TiNbB2 [Amm2, No. 38], (010) surface plane, thickness t = 6.5 Å | DFT (LDA) (remark: doubtful: it includes the strain energy of another functional's geometry) | surface energy σ: 4.1 J m⁻²
K3TaO8 [I-42m, No. 121], Sr(K) (4-fold site), 1 out of 6 | DFT (LDA) | M_tot per cell: 0.999 Bohr magnetons | maximum spin magnetic moment on a single atom: 0.108 Bohr magnetons
Cd2SeS [P-4m2, No. 115], S(Se)[0] (site 1 of 2), 24 atoms per supercell, pure elements as reference | MS2 (remark: doubtful: it includes the strain energy of another functional's geometry) | E_form: -0.1 eV
beta1-NiZn | WC | N(E) within ~0.2 eV of EF: 0.313 states/eV per atom
Al5GaP6 [P31m] | DFT-PBE | density ρ: 2.587 g/cm3 | average distance from each atom to its closest neighbor: 2.382 Å | a: 6.732 Å | c-axis length: 6.386 Å | average distance from Ga to its 4 nearest neighbors: 2.390 Å | average distance from Al to its 4 nearest neighbors: 2.384 Å
YScTaNbO8 [P2, No. 3] | DFT-r2SCAN (remark: doubtful: it includes the strain energy of another functional's geometry) | enthalpy of formation: -3.5 eV/atom
HfZr3Se2S6 [C2, No. 5] | PET-OMAD-S (machine-learned potential) | enthalpy of formation: -1.4 eV/atom
chalcopyrite CdGeAs2 [I-42d, No. 122], (110) surface plane, thickness t = 6.3 Å | DFT (LDA) (remark: doubtful: it includes the strain energy of another functional's geometry) | surface energy σ: 0.7 J m⁻²
WMo3Te8 [Pmm2] | PW91 (remark: doubtful: it includes the strain energy of another functional's geometry) | enthalpy of formation: -0.2 eV/atom
Na2Li4InSb [R-3m, No. 166], V(Na)[0], 32 atoms per supercell, pure elements as reference | AM05 (remark: doubtful: it includes the strain energy of another functional's geometry) | E_form: 0.5 eV
Pt2AgCu4Al3 [Cm] | MACE-MPA-0 (machine-learned potential) | enthalpy of formation: -0.4 eV/atom
Mo, (111) film, ca. 13 Å thick, outermost molybdenum exchanged for gold | WC | N(E) within ~0.2 eV of EF: 0.708 states/eV per atom
HgZnSSe [R3m], (11-20) surface, 8.3 Å film | DFT-HSE06 | calculated smallest direct gap: 2.053 eV
Al2PSb [R3m, No. 160], (11-20) surface plane, thickness t = 10.3 Å | DFT-PBEsol | conduction band minimum below the vacuum level: 4.6 eV
Al2SbAs [P-4m2, No. 115], V(Sb)[0], 32 atoms per supercell, pure elements as reference | MACE-MPA-0 (machine-learned potential) | E_form: 2.5 eV
HfGeSi4N8 [Pm, No. 6] | LAK (remark: doubtful: it includes the strain energy of another functional's geometry) | enthalpy of formation: -1.1 eV/atom
rock-salt RbBr [Fm-3m, No. 225], H(i)[0], 32-atom supercell, Br-rich conditions | PW91 (remark: doubtful: it includes the strain energy of another functional's geometry) | E_form: 2.3 eV
Mg2TiSn3O10 [Cm] | SevenNet-l3i5 (machine-learned potential) | bulk modulus B0: 135 GPa
W3MoSe7Te [P3m1, No. 156], Te(i)[0], 36-atom simulation cell | rev-vdW-DF2 (remark: doubtful: the cells may differ in a second way, such as a distortion that only some of them made, so their differences needn't come from the stated change) | maximum host-atom displacement: 1.866 Å
In [I4/mmm, No. 139], (001) surface plane, thickness t = 4.5 Å | DFT-PBEsol | vacuum work function: 4.1 eV; vs experiment: In (tetragonal, In type, I4/mmm): work function = 4.08 eV
1T-HfS2 [P-3m1] | DFT-PBE | calculated band gap: 1.0 eV; vs experiment: band gap = 1.96 eV (n-type)
HfZrO4 [P2_1/m, No. 11], (010) surface plane, thickness t = 5.4 Å | DFT-PBEsol | average distance from each atom to its closest neighbor: 2.048 Å | extent of the slab's atomic coordinates along the surface normal: 4.615 Å | closest atom–atom distance: 1.955 Å
epsilon-In2S3, (10-11) surface plane, thickness t = 8.2 Å | DFT-r2SCAN | ionisation energy: 7.1 eV
rutile IrO2, V(O)[0], 24-atom supercell, Ir-rich conditions | optB88-vdW (remark: doubtful: it includes the strain energy of another functional's geometry) | E_form: 1.8 eV